DFT results

Task: estimate the PET-MAD-S 1.6 (machine-learned potential) result for RuWCN (space group Pmn21, no. 31).
Answer: minimum optical phonon frequency ω_min at the Γ point (imaginary modes negative) 120.5 1/cm